Task: estimate the DFT-PBEsol result for ordered MnSe0.5Te0.5 (C222) ([001] axis strained by +2%, remaining dimensions unchanged).
Answer: magnetic moment per atom 0.00 μ_B/atom

Q: What does DFT (LDA) give for Co2OSeI2 (P4mm)?
A: The magnetic moment per atom is 0.34 μ_B/atom.